Calculated properties

Calculations on SrB5C2N2H3 (Cm) with DFT-HSE06 yield a computed energy band gap of 3.06 eV.

Calculations on SrCa4O5 (C2/m) with DFT-HSE06 yield a computed energy band gap of 5.16 eV.

With DFT-HSE06, we obtain for ordered CdTe0.75Se0.25 (I-42m) a computed energy band gap of 1.42 eV.

Calculations on LuVO3 (Pnma) with DFT-HSE06 yield a computed energy band gap of 2.44 eV.

With DFT-HSE06, we obtain for LiCa3AlAs2S2 (P2/m) a computed energy band gap of 1.66 eV.

Calculations on Be7Al2C2N4 (R-3c) with DFT-r2SCAN yield a computed energy band gap of 3.58 eV.

With HSEsol, we obtain for LaNiF6 (R-3) a computed energy band gap of 3.27 eV.

Calculations on TlGa8Br8Cl7 (P1) with rev-vdW-DF2 yield a computed energy band gap of 1.96 eV.

With DD-RSH-CAM with spin-orbit coupling, we obtain for MgCdTe2 (I-42d) a computed energy band gap of 2.70 eV.

With DFT-r2SCAN, we obtain for BaIr3O6 (Cmcm) a computed energy band gap of 0.00 eV.

Calculations on Ta6SeS (P4mm) with r2SCAN+D4 yield a computed energy band gap of 0.00 eV.

Calculations on CaAlB3O7 (Cmme) with DD-r2SCANH yield a computed energy band gap of 9.08 eV.